With HSE06, we obtain for CoRuAs6 (C2/m, monoclinic) a theoretical E_gap of 0.0 eV. Calculations on 6H-perovskite Ba4Sb2O9 (P6_3/mmc, hexagonal) with r2SCAN yield an energy above hull (E_hull) of 16 meV/atom, an atomization energy per atom of 5.06 eV/atom, a volumetric mass density of 5.87 g/cm3 and a ΔE_f with SOC of -2.464 eV/atom. Calculations on Co3Ni3Pt (P6_3/m, hexagonal) with r2SCAN yield a ρ × λ (worst axis) of 12.2 ×10⁻¹⁶ Ω m² and a current spin polarization of 79 %. With r2SCAN, we obtain for FePd3Pt4 (I4/mmm, tetragonal) a Bader partial charge averaged over Fe sites of 1.02 e, a Bader partial charge averaged over Pd sites of 0.06 e and a Bader partial charge averaged over Pt sites of -0.30 e.